Calculated properties

formula, space group, case, expt., theory, remark, result
chromium molybdenum oxide (CrMoO6), Pm, -, -, PBE0, -, calculated energy gap 4.09 eV
potassium platinum oxide (K3PtO2), P42/mnm, "(1 0 0) surface plane, 12.5 Å thick film", -, DFT-PBE, -, nearest-neighbor distance averaged over all atoms 2.279 Å; geometric slab thickness excluding atomic radii 11.29 Å; shortest interatomic distance d_min 1.893 Å
tungsten molybdenum sulfide (WMo2S6), Cm, "atomically thin sheet, number of layers: 1", -, DFT (LDA), doubtful: it includes the strain energy of another functional's geometry, heat of formation -1.03 eV per atom
fcc Cu, -, -, -, WC, -, DOS within ~0.2 eV of EF 0.295 states/eV per atom; average vF 11.02 10⁵ m/s
ordered Hf0.5Zr0.5SeTe, C2/m, "atomically thin sheet, number of layers: 1", -, PBE+D3(BJ), -, work function φ 4.85 eV
(0 1 0)-oriented ordered Ga0.75Al0.25As surface, Cm, 4.1 Å thick film, -, DFT-PBE, -, surface formation energy 0.44 J m⁻²
Nb-Al compound NbAl12, Im-3, "(0 0 1) surface plane, 7.6 Å thick film", -, DFT-PBEsol, -, work function φ 4.20 eV
MgZnO2, P3m1, "Cl substituting for O (next to 3 Mg and 1 Zn), 1 in 16", -, DFT-PBE, -, cell length a 3.345 Å; c lattice constant 10.66 Å; avg. dopant–NN distance (4 neighbors) 2.389 Å; atomic volume change ΔΩ/Ω0 5.171 %
(11-20)-oriented ferroelectric LiNbO3 surface, -, 7.8 Å thick film, "bulk LiNbO3 (R3c): optical gap 3.68 eV (direct, stoichiometric composition)", HSE06@PBE, -, calculated energy gap 4.92 eV
(1 1 0)-oriented ordered In0.5Al0.5N surface, I-42d, 10.0 Å thick film, -, rev-vdW-DF2, -, E_vac − E_VBM 5.50 eV
(1 0 0)-oriented β-CuGaO2 surface, -, 8.0 Å thick film, -, DFT-PBEsol, -, surface formation energy 0.76 J m⁻²
Ge2S3Sc2Se2, P3m1, -, -, PBE0, doubtful: it includes the strain energy of another functional's geometry, mixing energy relative to Sc2Ge2Se5 and Sc2Ge2S5 in the P-3m1 structure 15.37 meV/atom